First-principles data

At the PET-OMAD-S (machine-learned potential) level, Al1 Ga1 In2 N1 P3 (Cm) shows an alloy formation enthalpy from the R3m parent compounds Ga₃AlNP₃ and In₃AlNP₃ of -43.52 meV per atom.
According to GGA-PBEsol, Al2 Ga5 In1 N2 P6 (Cm) has an alloy formation enthalpy from the R3m parent compounds Ga₃AlNP₃ and In₃AlNP₃ of 24.28 meV per atom.